Computed values

## H-terminated Si(110), band of the Si-H stretch of SiH bonded to Ge and two Si (one mode per cell) at the reacting site after the step H* + H* → H2(g) (at two bonded surface atoms (Si-H and Ge-H)), supercell cross-section 1.3 nm²
r²SCAN+rVV10 results
remark: the product may have lower forms
average length of the stretching bonds: 1.497 Å
interatomic force constant along the bond axis, from the Cartesian Hessian: 15.6 eV/Å²

## α-cristobalite SiO2(101) with a single-silanol density of 4.9 nm⁻², band of the O-H stretch of weakly hydrogen-bonded OH bonded to Si (the higher in wavenumber of 2 such; one mode per cell) at the reacting site after the step Hf-O-H* + ZrCl4 → Hf-O-ZrCl3* + HCl (earlier: HfCl4 binds at O-H and loses Cl as HCl, then H2O replaces the grafted group's Cl with OH, releasing HCl (three times)), supercell cross-section 1.6 nm²
rev-vdW-DF2 results
remark: the product may have lower forms
average length of the stretching bonds: 0.979 Å

## surface-hydroxylated α-Al2O3(0001) with bridge-bonded OH at an areal density of 15.3 nm⁻², band of the O-H stretch of OH bonded to two Al (the lower in wavenumber of 2 such; 4 modes per cell) at the reacting site before the step O-H* + MoOCl4 → O-MoOCl3* + HCl, supercell cross-section 1.4 nm²
rev-vdW-DF2 results
average length of the stretching bonds: 0.972 Å

## β-Si3N4(0001) with 6.0 NH2/nm² and 6.0 NH/nm², band of the symmetric N-H stretch of NH2 bonded to Hf and Si (one mode per cell) at the reacting site after the step N-H* + Hf(NMe2)4 → N-Hf(NMe2)3* + HNMe2, supercell cross-section 1.5 nm²
rev-vdW-DF2 results
remark: the product may have lower forms
average length of the stretching bonds: 1.027 Å

## AlN(10-10) passivated with one NH2 group on every outermost Al and one H atom on every outermost N, band of the antisymmetric Al-N stretch of NH bonded to three Al (mixed with the skeletal bend at NH bonded to three Al; one mode per cell) at the reacting site after the step N-H* + HfCl4 → N-HfCl3* + HCl, supercell cross-section 0.9 nm²
r²SCAN+rVV10 results
remark: the product may have lower forms
average length of the stretching bonds: 1.876 Å